Simulation summary

## HfSiC2 in P3m1
DFT-r2SCAN results
unit cell dimension a: 3.319 Å
lattice parameter c: 10.97 Å

## SrWO4 in C2/c
DFT-PBEsol results
unit cell dimension a: 7.645 Å
lattice parameter b: 11.82 Å
lattice parameter c: 5.406 Å